1. gaseous Te(OMe)⁺, triplet, cation of: methoxotellurium: ωB97X-D3(BJ) zero-point energy 1.128 eV, lowest harmonic wavenumber 87 cm-1, highest harmonic wavenumber 3216 cm-1
2. gaseous GeClBr3⁺, doublet, cation of: tribromochlorogermane: ωB97X-D3(BJ) zero-point energy 0.122 eV, lowest harmonic wavenumber 72 cm-1, highest harmonic wavenumber 513 cm-1
3. gaseous InMe2(PH3)⁺, singlet, cation of: dimethyl(phosphine)indium: ωB97X-D3(BJ) zero-point energy 2.693 eV
4. gaseous Rh(NMe2)2⁻, singlet, anion of: bis(dimethylamido)rhodium: ωB97X-D3(BJ) (remark: a ground state's spin is unsure) zero-point energy 4.382 eV
5. gaseous Rh(O2CH)2, name: bis(formato)rhodium: ωB97X-D3(BJ) zero-point energy 1.334 eV
6. gaseous GaOCl⁺, doublet, cation of: chlorooxogallium: ωB97X-D3(BJ) zero-point energy 0.098 eV
7. gaseous Ge(SiH3)3, name: tris(silyl)germanium: ωB97X-D3(BJ) zero-point energy 2.064 eV
8. gaseous AlF(NH2)2, name: diamidofluoroaluminium: ωB97X-D3(BJ) zero-point energy 1.470 eV, lowest harmonic wavenumber 190 cm-1, highest harmonic wavenumber 3715 cm-1
9. gaseous AlPhCl2, name: dichloro(phenyl)aluminium: ωB97X-D3(BJ) zero-point energy 2.589 eV
10. gaseous GeF4(NH3)⁻, doublet, in loosely held pieces, anion of: amminetetrafluorogermanium: ωB97X-D3(BJ) zero-point energy 1.203 eV
11. gaseous Mg(iPr-amd), name: (N,N'-diisopropylacetamidinato)magnesium: ωB97X-D3(BJ) zero-point energy 6.690 eV
12. gaseous AlH2(CF3)⁻, doublet, anion of: dihydrido(trifluoromethyl)aluminium: ωB97X-D3(BJ) zero-point energy 0.683 eV, lowest harmonic wavenumber 123 cm-1, highest harmonic wavenumber 1751 cm-1
13. gaseous Mo(NtBu)(OH)⁺, triplet, cation of: (tert-butylimido)(hydroxo)molybdenum: ωB97X-D3(BJ) zero-point energy 3.811 eV
14. gaseous Mn(OAc)2⁻, septet, anion of: bis(acetato)manganese: ωB97X-D3(BJ) (remark: a ground state's spin is unsure) zero-point energy 2.761 eV
15. gaseous InHEt⁻, singlet, anion of: ethylhydridoindium: ωB97X-D3(BJ) zero-point energy 1.815 eV
16. gaseous InMe3(NMe3), name: trimethyl(trimethylamine)indium: ωB97X-D3(BJ) zero-point energy 6.262 eV
17. gaseous AlH(CF3)⁺, singlet, rearranged, cation of: hydrido(trifluoromethyl)aluminium: ωB97X-D3(BJ) zero-point energy 0.546 eV, lowest harmonic wavenumber 31 cm-1, highest harmonic wavenumber 2122 cm-1
18. gaseous SbH2I, name: dihydridoiodoantimony: ωB97X-D3(BJ) zero-point energy 0.393 eV
19. gaseous Sn(O)Me, name: methyloxotin: ωB97X-D3(BJ) zero-point energy 0.993 eV, lowest harmonic wavenumber 78 cm-1, highest harmonic wavenumber 3176 cm-1
20. gaseous EtCpH⁺, doublet, cation of: 1-ethylcyclopentadiene: ωB97X-D3(BJ) zero-point energy 4.074 eV
21. gaseous GeBr⁻, triplet, anion of: bromogermylidyne radical: ωB97X-D3(BJ) zero-point energy 0.013 eV, harmonic wavenumber 216 cm-1
22. gaseous VO2Cl⁺, doublet, cation of: chlorodioxovanadium: ωB97X-D3(BJ) zero-point energy 0.184 eV
23. gaseous RuCp(allyl), name: (allyl)(cyclopentadienyl)ruthenium: ωB97X-D3(BJ) zero-point energy 4.242 eV
24. gaseous VOF2, name: difluorooxovanadium: ωB97X-D3(BJ) zero-point energy 0.196 eV